Calculated properties

According to r²SCAN, Ba₂GeSe₄ (space group P2₁/m) has a shear modulus of 14 GPa and a Young's modulus of 36 GPa.
According to r²SCAN, CuPdZr (space group I4mm) has a shear modulus of 54 GPa and a Young's modulus of 145 GPa.
According to r²SCAN+U, Y2W2O7 (space group C2/m) has a shear modulus of 96 GPa and a Young's modulus of 246 GPa.
At the r²SCAN+U level, Ba2V3O9 (space group Cc) shows a shear modulus of 39 GPa and a Young's modulus of 102 GPa.
At the r²SCAN level, Ni₅RuSc₆ (space group Cmmm) shows a shear modulus of 48 GPa and a Young's modulus of 128 GPa.
At the r²SCAN level, O₄PbPd₂ (space group I4₁/a) shows a shear modulus of 52 GPa and a Young's modulus of 138 GPa.
According to r²SCAN+rVV10, CrB-type strontium monogermanide has a shear modulus of 32 GPa and a Young's modulus of 77 GPa.
At the r²SCAN+U level, Ca6TiO8 (space group Fm-3m) shows a shear modulus of 78 GPa and a Young's modulus of 190 GPa.
According to r²SCAN, Nb3Te4 (space group P63/m) has a shear modulus of 39 GPa and a Young's modulus of 97 GPa.
According to r²SCAN, NY₂ (space group R3̄m) has a shear modulus of 31 GPa and a Young's modulus of 82 GPa.
At the r²SCAN+rVV10 level, Te₄TiZr (space group P2/m) shows a shear modulus of 20 GPa and a Young's modulus of 49 GPa.
According to r²SCAN, PaCu2Ga2 (space group P4/nmm) has a shear modulus of 57 GPa and a Young's modulus of 149 GPa.